| Formula | Symmetry | System | Theory | Remark | Result |
|---|---|---|---|---|---|
| TcRb2Cl2I4(110) | C2/m, monoclinic | 6.1 Å thick film | HSE06 | doubtful: the run may have ended in a false, metastable or unconverged electronic or spin state | calculated E_gap 0.00 eV |
| PtRu6Nb5 | Immm, orthorhombic | - | PET-OMAD-S (machine-learned potential) | - | Hill-averaged shear modulus GH 87.14 GPa; Young's modulus E in the Hill approximation 234.0 GPa; ν (Hill average) 0.343; longitudinal wave speed cL in a polycrystal 5.629 km/s; isotropic aggregate VS 2.755 km/s; θD from elastic constants 371.4 K |
| PbIn2F4 | I4/mmm, tetragonal | free-standing 2D crystal, 1-layer | r2SCAN | doubtful: it includes the strain energy of another functional's geometry | E_f -2.11 eV per atom |
| InCrS3 | - | sheet | PBEsol | - | E_vac − E_VBM 5.98 eV |
| HfNAt | Pmmn, orthorhombic | free-standing 2D crystal, 1-layer | rev-vdW-DF2 | - | calculated E_gap 1.12 eV |
| TiMo2 | - | (110) film, about 11 Å thick, with Nb for the outermost Ti | PBEsol | doubtful | DOS near EF (about ±0.2 eV) 0.793 states/eV per atom |
| Mo3W2Nb3 | P-1, triclinic | - | HISS | - | calculated E_gap 0.00 eV |
| VMo3N4 | P-6m2 | - | TPSS | - | DOS near EF (about ±0.4 eV) 0.367 states/eV per atom |